According to SevenNet-0 (machine-learned potential), TiNbAu (P4/nmm) (remark: without LO-TO splitting) has a highest zone-center phonon frequency of 212 cm⁻¹. At the r²SCAN+D3(BJ)-ATM level, MgGa2SiSb4 (I-42m) shows a calculated smallest direct gap of 0.628 eV. According to PBEsol, NbZrTa₂Ge₂ (#107) has an elastic constant C33 of 346.3 GPa, an elastic constant C44 of 59.35 GPa and a Poisson's ratio (Hill average) of 0.327. According to PBEsol, La₂PtRhP₂ (#187) has a formation energy of -1.35 eV per atom. According to SevenNet-0 (machine-learned potential), YNi₂Ga (#194) has a bulk modulus of 89 GPa. At the PET-MAD-S 1.6 (machine-learned potential) level, A15 trivanadium silicide (#223) (uniaxial [110] strain of -1%) shows a lowest optical phonon at the zone centre (negative if imaginary) of 171.9 cm⁻¹. According to PBEsol, Na₅Ga₂ (#166) (using the Na₅Sn₂ cell parameters) has a density of states within about 0.2 eV of the Fermi level of 0.510 states/eV per atom. At the PET-OMAD-S (machine-learned potential) level, chalcopyrite BeSiN2 (I-42d) shows a shear modulus (Hill average) of 163.1 GPa, a Young's modulus (Hill average) of 393.4 GPa, an elastic constant C11 of 351.7 GPa, an elastic constant C12 of 147.7 GPa, an elastic constant C13 of 156.0 GPa and an elastic constant C33 of 385.0 GPa. According to PBEsol+DMFT, Au₄In₇Pd (#215) has a calculated band gap of 0.00 eV. According to PET-OMAD-S (machine-learned potential), Sc₄PdNi₂Cu (#166) (shear strain of +4.5% between the [0001] and [11̄00] directions) has an energy relative to the unstrained cell of 4.017 meV/atom and a shear stress of 1.796 GPa. At the PET-OMAD-S (machine-learned potential) level, InAlSb₂ (#160) (+1.5% equibiaxial strain in (0001)) shows a volume of 32.4 Å³ per atom. At the r2SCAN level, BaCaZn2Al2 (P-3m1) shows a density of states within about 0.2 eV of the Fermi level of 0.407 states/eV per atom.